First-principles data

## adsorbed CH2CC on Al-terminated Al3Ta(110)
optB88-vdW//rev-vdW-DF2 results
remark: the same calculation in rev-vdW-DF2 missed its lab check
formation energy (against CH4(g) and H2(g)): 4.15 eV

## otherwise hydrogen-covered silicon (001)-(2×1) surface, reaction SiH2Cl2(g) → SiH2Cl* + Cl* (dissociative adsorption) at the two atoms of one dimer (bare Si and bare Si), 2.36 nm² slab cell
transition-state theory on HSE06-D3(BJ)//r2SCAN+rVV10 results
remark: r2SCAN+rVV10 missed its lab check on barriers
log10 of the rate of crossing the barrier in s⁻¹ (from the gas at 1 Torr, per free site, 400 °C): 4.5
log10 of the rate of crossing the barrier in s⁻¹ (from the gas at 1 Torr, per free site, 600 °C): 3.8
log10 of the rate of crossing the barrier in s⁻¹ (from the gas at 1 Torr, per free site, 800 °C): 3.4
log10 of the rate of crossing the barrier in s⁻¹ (from the gas at 1 Torr, per free site, 1000 °C): 3.2

## loss of one H atom from adsorbed CH2CHCH to the Hf/N-terminated HfN(100) surface, leaving CHCHCH* and H*
RPBE//rev-vdW-DF2 results
remark: not checked against measurements; the program warned about an electronic state
reaction energy (each species adsorbed separately): 0.19 eV

## amorphous InGaO_x (In/Ga = 2/1), In atom (bonded to 5 O; to 6 O without the defect; 2.69 Å from the defect) at an O vacancy (charge +2; the missing O was bonded to 2 In and 2 Ga; nearest metals Ga at 2.2 Å, In at 2.6 Å, In at 2.7 Å, Ga at 2.7 Å and Ga at 3.4 Å)
HSE06 on r2SCAN geometries results
remark: such values missed their lab check, which had only other elements; a learned potential made the glass
quadrupole coupling C_Q of ¹¹⁵In: -199 MHz